With DFT (r2SCAN), we obtain for an O atom (bonded to 3 In and 1 Ga at 1.91 to 2.34 Å) in a-InGaZnO₄ (defect-free, melt-quenched sample 8) (remark: such values missed their lab check; a learned potential made the glass) a ¹⁷O C_Q of 3.43 MHz and an electric-field-gradient (EFG) asymmetry η of 0.10.